## CrB-type niobium monoboride
r2SCAN results
compliance coefficient S11 (0 K): 2.37 1/TPa
compliance coefficient S22 (0 K): 2.06 1/TPa
compliance coefficient S33 (0 K): 2.11 1/TPa
compliance coefficient S12 (0 K): -0.47 1/TPa
compliance coefficient S13 (0 K): -0.61 1/TPa
compliance coefficient S23 (0 K): -0.31 1/TPa